Computed values

Task: estimate the DFT-r2SCAN result for PdAu2 (space group R-3m).
Answer: volume 16.6 Å³/atom

Task: estimate the DFT-r2SCAN result for PrAu2Si2 (space group I4/mmm).
Answer: permittivity at 633 nm (ε1) 3.5 and permittivity at 633 nm (ε2) 18

Q: What does r2SCAN+rVV10 give for Tl5Se2I (space group I4/mcm)?
A: The band centre from the valence band top (filled shells, I 5p) is -2.81 eV.

Q: What does r2SCAN+rVV10 shifted to the HSE06 gap give for C24H22N4O8S2 (space group P-1)?
A: The onset of direct absorption at 1 per μm is 3.48 eV, the calculated onset above band gap is 0.01 eV, the onset of direct absorption at 10 per μm is 3.98 eV, the direct absorption at 589 nm is 0.00 per μm and the efficiency of an ideal solar cell 0.5 μm thick by direct absorption is 0.7 %.

Task: estimate the DFT-r2SCAN result for K2AcNp3O12 (space group R-3m).
Answer: site moments (Np) 0.59 μB

Q: What does DFT-r2SCAN give for TaCr (space group P63/mmc)?
A: The plasma frequency is 2.41 eV, the rms Fermi velocity is 2.37 ×10⁵ m/s, the resistivity times mean free path is 21.5 ×10⁻¹⁶ Ω m², the lowest plasma frequency is 2.32 eV, the highest plasma frequency is 2.46 eV and the resistivity times mean free path along best axis is 21.5 ×10⁻¹⁶ Ω m².

Q: What does DFT-r2SCAN give for Ca2MgAg3Al4 (space group P-4m2)?
A: The reflectance (450 nm) is 51 %, the reflectance (550 nm) is 59 %, the reflectance (633 nm) is 71 % and the reflectance (650 nm) is 72 %.

Task: estimate the DFT-r2SCAN result for Zr3PN6 (space group Cmc21).
Answer: volume 11.6 Å³/atom

Task: estimate the DFT-r2SCAN result for CrB-type SrGe.
Answer: elastic constant (C11) 88.9 GPa, elastic constant (C12) 24.3 GPa, elastic constant (C13) 24.5 GPa, elastic constant (C22) 74.1 GPa, elastic constant (C23) 19.9 GPa and elastic constant (C33) 81.3 GPa

Q: What does r2SCAN+rVV10 give for AmTc2O8 (space group P-3m1)?
A: The nearest neighbours (Tc–O) is 1.70 Å and the nearest neighbours (Am–O) is 2.34 Å.

Task: estimate the DFT-r2SCAN result for La2GeS5 (space group P21/c).
Answer: mean electron mass 2.10 m_e

Task: estimate the DFT-HSE06 result for C6H16Cl2P2Sn (space group P-1).
Answer: calculated least direct gap 4.32 eV, calculated band gap with spin-orbit coupling 4.24 eV and calculated least direct gap with spin-orbit coupling 4.29 eV

Q: What does DFT-r2SCAN give for Ho3InS6 (space group Pnnm)?
A: The mean Bader charge (Ho) is 1.97 e, the mean Bader charge (In) is 1.44 e and the mean Bader charge (S) is -1.23 e.

Q: What does DFT-r2SCAN give for TiPd2Zn (space group Pmmn)?
A: The mean Bader basin volume (Ti) is 9.8 Å³, the mean Bader basin volume (Pd) is 18.0 Å³ and the mean Bader basin volume (Zn) is 12.5 Å³.

Task: estimate the DFT-r2SCAN result for FeRuPtAl (space group F-43m).
Answer: electrons per atom (filled shells, Al 3p) 2.4 and band centre from the Fermi level (filled shells, Al 3p) -4.68 eV

Task: estimate the DFT-r2SCAN result for Hf2Cr4Al3C3 (space group C2/c).
Answer: elastic constant (C44) 130 GPa, elastic constant (C55) 132 GPa, elastic constant (C66) 141 GPa, elastic constant (C15) -2.0 GPa, elastic constant (C25) -4.9 GPa and elastic constant (C35) -2.9 GPa